{"formula": "O vacancy near the SiO2 interface on the polar faces of 4H-SiC (model 3)", "case": "depth 5.3 Å in a-SiO2 from interface 1, on Si-face 4H-SiC (0001), site with 2 Si bonds", "xc": "r²SCAN", "remark": "one site in one model; a metastable level in HSE06; not converged with the cell's size; the same calculation in HSE06 missed its lab check", "Fermi level above the 4H-SiC VBM at which charge states +2 and +1 have equal formation energy [eV]": 1.64}